## V_O with 2 added F near the m-HfO2(001)/a-SiO2 interface, 2.5 Å from interface 1 in m-HfO2
HISS results
remark: one site in one model; the same calculation in HSE06 missed its lab check
transition level above valence band of monoclinic HfO2 (+1/0): 1.67 eV